{"compound": "argutite (germania)", "system": "Ti dopant on a Ge site, net spin 0 μB at charge 0 and 1 μB at charge -1", "method": "HSE06", "ΔQ (0/-1) [amu^½ Å]": 0.94, "largest atomic displacement between the 0 and -1 charge states [Å]": 0.07}
{"compound": "a-InGaZnO4 obtained at a quenching rate of 270 K ps⁻¹", "system": "O atom (bonded to 2 Ga and 1 Zn; 3.53 Å from the defect) at an O vacancy (charge 0; the missing O was bonded to 2 In and 2 Zn; nearest metals In at 1.4 Å, Zn at 2.0 Å, Zn at 2.0 Å, Zn at 3.3 Å and Ga at 3.3 Å)", "method": "r2SCAN", "remark": "not checked against measurements; a learned potential made the glass; the structure isn't a minimum in HSE06; includes a lasting rearrangement of the glass; with the core hole its sign may differ", "O 1s binding energy shift in the initial-state approximation, relative to the O mean in the pristine film [eV]": 0.14, "initial-state oxygen 1s core-electron binding energy minus that of the same atom without the defect [eV]": -0.04}
{"compound": "α-AlF3(01-12) at its fivefold site", "system": "reaction Al* + 3 F* + SiH4(g) → Al vacancy + AlHF2(g) + SiH3F(g) at a top Al atom (originally bonded to 5 F), 1.92 nm² cell", "method": "r2SCAN+rVV10", "remark": "this method missed its lab check on which materials etch", "overall reaction energy per atom removed [eV]": 6.16}
{"compound": "reaction Ir(EtCp)(chd)* + H* → Ir(chd)* + EtCpH* on Ir(111)", "system": "EtCpH: 1-ethylcyclopentadiene, chd: 1,3-cyclohexadiene", "method": "harmonic transition-state theory on rev-vdW-DF2", "remark": "this method missed its lab check on barriers; the path may rise further; only an estimate, as no saddle converged", "common logarithm of the rate constant of the forward reaction in s⁻¹ per site, at 200 °C and unit coverages": -0.8, "common logarithm of the rate constant of the forward reaction in s⁻¹ per site, at 300 °C and unit coverages": 1.7, "common logarithm of the rate constant of the forward reaction in s⁻¹ per site, at 400 °C and unit coverages": 3.4, "log10 k_b (s⁻¹ per site, unit coverages) at 300 °C": -19.1}
{"compound": "α-Al2O3", "space_group": "R-3c", "system": "C on O's site, charge -2, no free-carrier scattering, 1e20 defects/cm³, averaged over directions", "method": "PBEsol (partly with r2SCAN force constants) + T-matrix and Boltzmann transport", "remark": "the same calculation in r2SCAN missed its lab check on dopants that give free carriers; the change in the bonds probably reaches beyond the atoms calculated", "κ_lat at 300 K with the defects modeled as pure mass disorder [W/(m·K)]": 36.3}
{"compound": "extra zinc atom in amorphous SiOₓ where x = 1.75", "system": "charge +1, Fermi level at mid-gap, mean over cells' lowest sites", "method": "DD-PBE0 on r2SCAN geometries", "remark": "not checked against measurements; the glass is a bond-switching model", "E_sol (ref. free Zn atom) [eV]": 1.37}
{"compound": "pristine Ru(0001)", "system": "C atom (in C4O4W; bonded to O and W, and to 2 Ru of the surface; one of 2 alike) of the adsorbed product of the step W(CO)5* → W(CO)4* + CO* (earlier: W(CO)6 dissociates at its bond to CO), coverage 0.99 per nm²", "method": "PBEsol ΔSCF on r2SCAN+rVV10 geometries", "remark": "its lab check passed, but had no case like this; the product may have lower forms", "C 1s core-electron binding energy (CEBE) from E_F on a scale anchored to one measured line [eV]": 285.18}
{"compound": "Cu monomer on a monolayer of Ag strained pseudomorphically to W(110)", "method": "r2SCAN+rVV10", "remark": "this method missed its lab check on metal adatoms; the clean slab's structure differs between functionals; the added element's arrangement is assumed", "adsorption energy referenced to the isolated gas-phase atom (negative if bound) [eV]": -3.138}
{"compound": "initially bare Cu(110), after adsorbing 2.8 N per nm²", "system": "0.72 nm² cell", "method": "RPBE//r2SCAN+rVV10", "remark": "r2SCAN+rVV10 missed its lab check on level shifts", "Φ [eV]": 4.37, "work function shift with respect to the unmodified surface [eV]": 0.07}
{"compound": "reaction Ni(PF3)4(g) + 2 SiH3Cl(g) → NiSi(s) + 4 PF3(g) + SiCl2(g) + 3 H2(g)", "method": "r2SCAN+rVV10//rev-vdW-DF2", "remark": "this method missed its lab check, putting depositions too far uphill", "electronic energy of reaction [eV]": 3.16, "thermodynamic driving force as ΔG of reaction at 200 °C, each gas at 1 bar [eV]": -0.56, "thermodynamic driving force as ΔG of reaction at 300 °C, each gas at 1 bar [eV]": -1.25, "thermodynamic driving force as ΔG of reaction at 400 °C, each gas at 1 bar [eV]": -1.93}
{"compound": "gaseous GeF2(OH)2⁺", "system": "doublet, cation of: difluorodihydroxygermane", "method": "ωB97X-D3(BJ)", "Ge Hirshfeld charge [e]": 0.87, "q_Hirshfeld per F atom [e]": -0.14, "minimum Hirshfeld charge of any OH ligand [e]": 0.01, "highest Hirshfeld charge on an OH ligand [e]": 0.39, "Hirshfeld spin on Ge": 0.02, "Hirshfeld N_α − N_β for each F atom": 0.00}
{"compound": "electron-induced loss of a singly charged bromine cation from gas-phase OsBr2 leaving neutral OsBr and 2 free electrons", "method": "CCSD(T)//ωB97X-D3(BJ)", "remark": "not checked against measurements; includes a large, rough spin-orbit shift", "thermodynamic threshold (T = 0 K) [eV]": 15.23}
{"compound": "gaseous H2", "system": "10 Pa in 100 Pa of N2", "method": "unimolecular rate theory on PBE0-D3(BJ)", "remark": "the same calculation in ωB97M-V missed its lab check on main-group rates", "decadic logarithm of the maximum total rate coefficient for single-step unimolecular decomposition in s⁻¹ at 100 °C": -50.1, "decadic logarithm of the maximum total rate coefficient for single-step unimolecular decomposition in s⁻¹ at 200 °C": -37.9, "decadic logarithm of the maximum total rate coefficient for single-step unimolecular decomposition in s⁻¹ at 300 °C": -30.1, "decadic logarithm of the maximum total rate coefficient for single-step unimolecular decomposition in s⁻¹ at 400 °C": -24.5}
{"compound": "amorphous SiO2 with 4.1 Si-CH3 per nm²", "system": "C atom (in a molecule with no bond to the surface; bonded to 2 H and 2 C; one of 2 alike) of intact adsorbed BuPO3H2, coverage 0.69 per nm²", "method": "r2SCAN on r2SCAN+rVV10 geometries", "remark": "one small patch, and a learned potential made the glass", "net Bader charge of the carbon atom in the ground state [e]": 0.06, "final-state Bader charge of C, including the core-hole charge [e]": -1.05, "adsorbate Bader electron gain in the core-hole state (overstates charge transfer)": 0.04, "spread of the C 1s initial-state shifts across like atoms (highest minus lowest) [eV]": 0.09}
{"compound": "titanium mononitride", "space_group": "Fm-3m, cubic", "system": "vacancy-mediated migration of Co, on N's site, paired with a vacancy of N", "method": "optB86b-vdW on r2SCAN geometries", "remark": "the same calculation in r2SCAN missed its lab check", "extrinsic diffusion activation energy (fixed vacancy concentration) [eV]": 2.58}
{"compound": "Ta-doped anatase TiO2 (4 Ta on Ti sites and 1 Ti vacancy per 12 formula units)", "system": "lowest arrangement found, stress-free, space group P1, the ideal anatase cell's axes a ≤ b", "method": "LDA", "remark": "the same calculation in PBEsol on the r2SCAN+rVV10 structure missed its lab check", "optical dielectric constant along the a axis": 6.09, "ion-clamped dielectric constant along b": 6.03, "high-frequency dielectric constant along c": 5.57}
{"compound": "an adlayer of AlCl on Rh(211)", "system": "1.07 nm² cell", "method": "r2SCAN+rVV10//rev-vdW-DF2", "remark": "not checked against measurements; the slab's lower magnetic state isn't used", "average adsorption energy per adsorbate at a coverage of 13.1 nm⁻² (negative if bound) [eV]": -3.74}
{"compound": "[Ga(CH3S)(H2O)5]²⁺(aq)", "system": "octahedral, singlet, ligand bound by 1 thiol S; ligand, in any protonation state: methanethiolate", "method": "B3LYP-D4/C-PCM with 12 explicit outer waters", "mean bond length from Ga to the ligand's thiol S [Å]": 2.315, "mean Ga–O(aqua) distance [Å]": 2.047, "number of H-bonds donated to outer-shell waters": 9, "count of accepted hydrogen bonds from outer-sphere water": 2}
{"compound": "F at the coincidence interface of Cu(111) with N-terminated TiN(111)", "system": "one solute atom per 0.66 nm², matched at 4:3 surface cells, rotated by 30°, TiN strained by -2.4% and -2.4%", "method": "r2SCAN", "remark": "not checked against measurements; an idealized interface, with no sites tried inside the TiN", "ΔE_seg (free surface) for a solute moving from a bulk Cu substitutional site onto the Cu fracture surface, negative if bound [eV]": -2.43}
{"compound": "reaction of adsorbed N(CH3)2 with adsorbed N2H4 to form adsorbed HN(CH3)2 and NH2NH on Mo(321)", "method": "r2SCAN+rVV10//rev-vdW-DF2", "remark": "the same calculation in rev-vdW-DF2 missed its lab check; a much lower path may exist", "reaction barrier referenced to the separately adsorbed reactants [eV]": 1.26}
{"compound": "gas-phase reaction TiCp2Cl2 + H2O → TiCpCl2(OH) + CpH", "method": "ωB97M-V//PBE0-D3(BJ)", "remark": "not checked against measurements; the barrier from the reactants' complex may be much higher", "ΔH‡ (298 K), one step, relative to separated reactants [kJ mol⁻¹]": 99.7, "ΔG‡ (298 K, 1 bar), one step, relative to separated reactants [kJ mol⁻¹]": 142, "ΔG‡ (500 K, 1 bar), one step, relative to separated reactants [kJ mol⁻¹]": 171, "ΔG‡ (700 K, 1 bar), one step, relative to separated reactants [kJ mol⁻¹]": 200}
{"compound": "interstitial H in amorphous In-Ga-Zn oxide (In:Ga:Zn = 1:1:4)", "system": "156-atom sample no. 4", "method": "DD-PBE0 + transition-state theory with r2SCAN prefactors", "remark": "a learned potential made the glass; the activation energy is too high, to judge by measurements", "log10 D_eff [cm²/s] (T = 100 °C, E_F = CBM, trapping at q = -1)": -26.4, "log10 D_eff [cm²/s] (T = 200 °C, E_F = CBM, trapping at q = -1)": -21.0, "log10 D_eff [cm²/s] (T = 300 °C, E_F = CBM, trapping at q = -1)": -17.4, "log10 D_eff [cm²/s] (T = 400 °C, E_F = CBM, trapping at q = -1)": -14.9}
{"compound": "gas-phase reaction Hf(NiPr2)4 → Hf(NHiPr)(NiPr2)3 + propene", "method": "PBE0-D3(BJ)", "size of the imaginary frequency along the reaction coordinate at the transition state [cm⁻¹]": 895, "TS C-H bond distance (cleaving bond) [Å]": 1.707, "TS N-C bond distance (cleaving bond) [Å]": 1.563, "length of the incipient N-H bond at the first-order saddle point [Å]": 1.143}
{"compound": "OH-terminated wurtzite ZnO(0001) with a bridging hydroxyl density of 5.6 nm⁻²", "system": "reaction O-H* + RuO4 → O-RuO3(OH)*, 1.08 nm² cell", "method": "optB88-vdW//r2SCAN+rVV10", "remark": "r2SCAN+rVV10 missed its lab check on barriers; a higher saddle may lie on the way; includes a rearrangement of the surface; the path was followed in a higher electronic state; the polar slab has an unscreened field", "activation barrier from the adsorbed state [eV]": 0.38}
{"compound": "H-free amorphous silicon oxycarbide with 9 at.% C (Si42C10O64 model)", "system": "reaction Si-O + HCl → Si-Cl + H-O of one molecule with one Si-O bond, at one 1.7 Å bond picked for a low transition state, with the attacked Si bonded to 3 O and 1 C, and the leaving O to 2 Si at an angle of 125° to the bond", "method": "r2SCAN on r2SCAN+rVV10 geometries", "remark": "the same calculation in r2SCAN+rVV10 missed its lab check on reaction energies; the glass is a bond-switching model", "reaction energy relative to the gas-phase molecule and the pristine glass (negative = exothermic) [eV]": -0.73}
{"compound": "P + In system (two neutral atoms in free space)", "system": "lowest electronic state found, head-on collision, by centre-of-mass energy", "method": "scalar-relativistic PBE0", "remark": "not checked against measurements", "turning-point distance for a collision energy of 1 eV [Å]": 1.879, "turning-point distance for a collision energy of 3 eV [Å]": 1.761, "turning-point distance for a collision energy of 10 eV [Å]": 1.553, "turning-point distance for a collision energy of 30 eV [Å]": 1.307, "turning-point distance for a collision energy of 100 eV [Å]": 1.024, "turning-point distance for a collision energy of 300 eV [Å]": 0.795}
{"compound": "a-InGaZnO (In:Ga:Zn = 3:1:2)", "system": "O atom (bonded to 2 In and 1 Ga; 2.90 Å from the defect) at an O vacancy holding two H (charge 0; as two H on metals; the missing O was bonded to 4 In; nearest metals In at 1.9 Å, In at 2.2 Å, In at 2.4 Å, In at 2.4 Å and Ga at 3.4 Å)", "method": "LAK on r2SCAN geometries", "remark": "such values missed their lab check; a learned potential made the glass", "¹⁷O quadrupole coupling C_Q (eQV_zz/h) [MHz]": 4.73}
{"compound": "bare RuAl(110)", "system": "O atom (bonded to C and Ti) of intact adsorbed Ti(OMe)4, coverage 1.00 per nm²", "method": "RPBE ΔSCF on r2SCAN+rVV10 geometries", "remark": "not checked against measurements", "core-level O 1s binding-energy shift (relative to O bonded to C and Ti in gaseous Ti(OMe)4, after adding the adsorbate-free surface's work function) [eV]": -1.27}
{"compound": "Hf0.5Zr0.5O2 in the tetragonal P42/nmc structure with Sr replacing 3.12% of the cations, charge-balanced by vacancies on 1.56% of the O sites", "system": "clamped to the polar phase's (001) plane at 0% biaxial strain, in its own lowest orientation, one quasi-random Zr16Hf15SrO63 cell", "method": "r2SCAN+rVV10", "remark": "the tetragonal cell is distorted, and is tetragonal only on average", "mass per unit volume [g/cm³]": 8.027, "ω_eff of the polar phonons [cm⁻¹]": 239}
{"compound": "molybdenum phosphide", "space_group": "P-6m2, hexagonal", "system": "free-standing (0001) nanofilm (thickness 0.48 nm), 3 atomic layers, both faces Mo-terminated, 300 K, current along [11-20]", "method": "r2SCAN", "remark": "not checked against measurements", "width-normalised ballistic conductance for a chemical potential shift of -0.2 eV [G₀/nm]": 8.16, "width-normalised ballistic conductance for a chemical potential shift of -0.1 eV [G₀/nm]": 7.43, "width-normalised ballistic conductance for a chemical potential shift of +0.1 eV [G₀/nm]": 7.73, "width-normalised ballistic conductance for a chemical potential shift of +0.2 eV [G₀/nm]": 8.13}
{"compound": "B2 nickel monoaluminide", "system": "r2SCAN structure", "method": "r2SCAN", "ρλ at constant λ [×10⁻¹⁶ Ω m²]": 7.28}
{"compound": "aqueous cleavage of the Al-O bond of Al(OH)2(H2O)-OSi(OH)3 (a cluster model of a silicate of Al) by acid hydrolysis with H3O⁺", "system": "3 further explicit waters, etchant at 1 mol/L, hydrolysis", "method": "r2SCAN-D4/SMD//B3LYP-D4", "remark": "this method missed its lab check; includes the metal's uptake of water; the metal may hold too few waters; forms with a further bridge, which can be much lower, were left out", "complexation free energy at 25 °C (reactant complex minus separated reactants) [kJ mol⁻¹]": -21.9, "ΔG_TS relative to the free reactants for Al–O bond scission at 25 °C [kJ mol⁻¹]": 18.0, "relative Gibbs energy of the post-reaction complex (25 °C, separated reactants as zero) [kJ mol⁻¹]": -1.2}